Simulation summary

According to r²SCAN, KPtN (P4₂/mmc) has a shear modulus G of 39 GPa and a Young modulus of 100 GPa. At the r2SCAN+rVV10 level, Ca₂Ga₂O₅ (Ima2) shows a shear modulus G of 69 GPa and a Young modulus of 180 GPa. According to r2SCAN+D4, Zr2Se3S3 (Pm) has a shear modulus G of 19 GPa and a Young modulus of 48 GPa. According to r2SCAN+rVV10, Sc₅AsSe₄ (I4/m) has a shear modulus G of 50 GPa and a Young modulus of 126 GPa. According to r2SCAN+rVV10, Te₆O₁₁Cl₂ (Cmcm) has a shear modulus G of 28 GPa and a Young modulus of 70 GPa. According to r²SCAN, TmRuZn (Pnma) has a shear modulus G of 33 GPa and a Young modulus of 91 GPa. At the r²SCAN level, PbLa₂O₂ (I4/mmm) shows a shear modulus G of 31 GPa and a Young modulus of 79 GPa. At the r²SCAN level, Hf₃P₂ (Pnma) shows a shear modulus G of 86 GPa and a Young modulus of 219 GPa. At the r2SCAN+rVV10 level, Hg₈Cd₇RuTe₈Se₈ (P1) shows a shear modulus G of 13 GPa and a Young modulus of 36 GPa. According to r²SCAN, YHf₃N₄ (Cmmm) has a shear modulus G of 170 GPa and a Young modulus of 417 GPa. At the r²SCAN level, Zn₂ScSbO₆ (R3) shows a shear modulus G of 84 GPa and a Young modulus of 219 GPa. At the r2SCAN+rVV10 level, Bi3SbS6 (P21/m) shows a shear modulus G of 19 GPa and a Young modulus of 48 GPa. According to r2SCAN+rVV10, Ba(N₃)₂ (P2₁/m) has a shear modulus G of 12 GPa and a Young modulus of 32 GPa. At the r²SCAN level, TaMnB₃ (Cmcm) shows a shear modulus G of 219 GPa and a Young modulus of 515 GPa. At the GGA-PBEsol level, CaScSb (I4/mmm) shows a shear modulus G of 32 GPa and a Young modulus of 80 GPa. According to r²SCAN, SrAl₂O₄ (P2₁/c) has a shear modulus G of 47 GPa and a Young modulus of 121 GPa. At the r²SCAN level, K2Ir3O8 (C2/m) shows a shear modulus G of 29 GPa and a Young modulus of 76 GPa. According to r²SCAN, PrFe₄B₄ (P4₂/n) has a shear modulus G of 110 GPa and a Young modulus of 268 GPa. According to r²SCAN, Hf₂TaMn₃ (P4/mmm) has a shear modulus G of 81 GPa and a Young modulus of 207 GPa. At the GGA-PBEsol level, BaLa5Te8 (I-4) shows a shear modulus G of 29 GPa and a Young modulus of 73 GPa. According to r2SCAN+rVV10, FeSb₂Se₄ (C2/m) has a shear modulus G of 11 GPa and a Young modulus of 30 GPa. At the r²SCAN level, MnSc₂O₄ (Imma) shows a shear modulus G of 56 GPa and a Young modulus of 150 GPa. According to r2SCAN+rVV10, ZrTi4Be5 (P4/mmm) has a shear modulus G of 80 GPa and a Young modulus of 199 GPa. At the r²SCAN level, Mn3ZnC (Pm-3m) shows a shear modulus G of 92 GPa and a Young modulus of 221 GPa. According to r2SCAN+rVV10, ordered Hg₀.₂Cd₀.₈Te (I-4m2) has a shear modulus G of 14 GPa and a Young modulus of 37 GPa. At the r2SCAN+rVV10 level, Tl₂SiSe₃ (P-1) shows a shear modulus G of 9 GPa and a Young modulus of 24 GPa. According to r²SCAN, Ca2Ru3O8 (C2/m) has a shear modulus G of 47 GPa and a Young modulus of 128 GPa. At the r²SCAN level, BiInTe (Pnma) shows a shear modulus G of 13 GPa and a Young modulus of 32 GPa. According to r²SCAN, Cu₃Ge (Pm-3m) has a shear modulus G of 50 GPa and a Young modulus of 134 GPa. At the r²SCAN level, ScTi₃N₄ (Cmmm) shows a shear modulus G of 194 GPa and a Young modulus of 471 GPa. At the r2SCAN+U+rVV10 level, Ni5O6 (C2/m) shows a shear modulus G of 92 GPa and a Young modulus of 235 GPa. According to r²SCAN, K2Sn(SO4)2 (R-3m) has a shear modulus G of 24 GPa and a Young modulus of 61 GPa.